DFT results

[DD-PBE0 on HSE06 geometries] monoclinic ZrO2 (P21/c), Au on Zr's site, charge +2, spin 1/2, about C1 symmetry, nucleus: Au with 6 O at 1.96 to 2.07 Å, part of the defect, 2.89 Å from the atom with the most spin (remark: transition-metal guests' couplings missed their lab check): ¹⁹⁷Au isotropic hyperfine coupling constant = -2.48 MHz, axial hyperfine constant b of the ¹⁹⁷Au nucleus (where A∥ = a + 2b) = -0.10 MHz
[r²SCAN on HSE06 geometries] cubic diamond (C), Au substitutional, charge 0, spin 3/2, about Td symmetry, nucleus: Au with 4 C at 1.91 Å, part of the defect and with the most spin (remark: transition-metal guests' couplings missed their lab check; the orbital term is left out, and may be large): ¹⁹⁷Au isotropic hyperfine coupling constant = -89.1 MHz, axial hyperfine constant b of the ¹⁹⁷Au nucleus (where A∥ = a + 2b) = 0.00 MHz
[hybrid DFT (HSE06)] 4H-SiC, substitutional Au on the Si site, 4H polytype, charge -2, spin 1/2, on the hexagonal site of Si, about Cs symmetry, nucleus: Au with 4 C at 2.14 to 2.17 Å, part of the defect and with the most spin (remark: transition-metal guests' couplings missed their lab check; the orbital term is left out, and may be large): ¹⁹⁷Au isotropic hyperfine coupling constant = -65.1 MHz, axial hyperfine constant b of the ¹⁹⁷Au nucleus (where A∥ = a + 2b) = 20.7 MHz
[r²SCAN on HSE06 geometries] diamond cubic Si (Fd-3m), Au on Si's site next to interstitial Cr, charge +1, spin 1, about C3v symmetry, nucleus: Au with 4 Si at 2.36 to 2.49 Å and 1 Cr at 2.59 Å, part of the defect, 2.59 Å from the atom with the most spin (remark: transition-metal guests' couplings missed their lab check; may be spin-contaminated; rough, as it's sensitive to the k-mesh; the orbital term is left out, and may be large): ¹⁹⁷Au isotropic hyperfine coupling constant = -5.79 MHz, axial hyperfine constant b of the ¹⁹⁷Au nucleus (where A∥ = a + 2b) = 0.18 MHz